scandium(III) fluoride (ScF3) (R-3c, no. 167) was studied in DFT-r2SCAN, where its Sc RMS displacement per axis at 298 K equals 0.083 Å and its F RMS displacement per axis at 298 K equals 0.144 Å.
Within r²SCAN+rVV10, SrCd2Sb2 (P-3m1, no. 164) is found to have a Sr RMS displacement per axis at 298 K of 0.118 Å, a Cd RMS displacement per axis at 298 K of 0.130 Å and a Sb RMS displacement per axis at 298 K of 0.112 Å.
Within DFT-r2SCAN, MgHgS2 (P3m1) is found to have a Mg RMS displacement per axis at 298 K of 0.123 Å, a Hg RMS displacement per axis at 298 K of 0.171 Å and a S RMS displacement per axis at 298 K of 0.124 Å.
Within DFT-r2SCAN, Ba2ZnB6O12 (P-1, no. 2) is found to have a Ba RMS displacement per axis at 298 K of 0.103 Å, a Zn RMS displacement per axis at 298 K of 0.105 Å, a B RMS displacement per axis at 298 K of 0.102 Å and an O RMS displacement per axis at 298 K of 0.118 Å.
Ca6N2Te3 (R-3c) was studied in r²SCAN+rVV10, where its Ca RMS displacement per axis at 298 K equals 0.098 Å, its N RMS displacement per axis at 298 K equals 0.088 Å and its Te RMS displacement per axis at 298 K equals 0.093 Å.
ZrP2S6 (P42/m) was studied in DFT-r2SCAN, where its Zr RMS displacement per axis at 298 K equals 0.106 Å, its P RMS displacement per axis at 298 K equals 0.106 Å and its S RMS displacement per axis at 298 K equals 0.128 Å.
Within r²SCAN+rVV10, Sr2SiTe2Se2 (P21/m) is found to have a Sr RMS displacement per axis at 298 K of 0.130 Å, a Si RMS displacement per axis at 298 K of 0.105 Å, a Te RMS displacement per axis at 298 K of 0.139 Å and a Se RMS displacement per axis at 298 K of 0.114 Å.
Within DFT-r2SCAN, YCrOTe2 (C2/m, no. 12) is found to have an Y RMS displacement per axis at 298 K of 0.091 Å, a Cr RMS displacement per axis at 298 K of 0.089 Å, an O RMS displacement per axis at 298 K of 0.087 Å and a Te RMS displacement per axis at 298 K of 0.091 Å.
Within DFT-r2SCAN, Ba3Al(BO3)3 (R-3, no. 148) is found to have a Ba RMS displacement per axis at 298 K of 0.080 Å, an Al RMS displacement per axis at 298 K of 0.069 Å, a B RMS displacement per axis at 298 K of 0.074 Å and an O RMS displacement per axis at 298 K of 0.086 Å.
Within DFT-r2SCAN, Ca5Al2P6 (Pbam, no. 55) is found to have a Ca RMS displacement per axis at 298 K of 0.093 Å, an Al RMS displacement per axis at 298 K of 0.086 Å and a P RMS displacement per axis at 298 K of 0.085 Å.
indium oxide hydroxide (InO(OH)) (Pmn21, no. 31) was studied in DFT-r2SCAN, where its In RMS displacement per axis at 298 K equals 0.067 Å, its O RMS displacement per axis at 298 K equals 0.077 Å and its H RMS displacement per axis at 298 K equals 0.128 Å.
Within DFT-r2SCAN, Be2PN3 (Cmc21, no. 36) is found to have a Be RMS displacement per axis at 298 K of 0.065 Å, a P RMS displacement per axis at 298 K of 0.044 Å and a N RMS displacement per axis at 298 K of 0.053 Å.